Computed values

[r2SCAN and r2SCAN+rVV10] HgZn3Te4 [Pmn21]: refractive index na (E ∥ a) = 2.925, refractive index for light polarized along the b axis = 2.902, refractive index for polarisation parallel to the c-axis = 2.944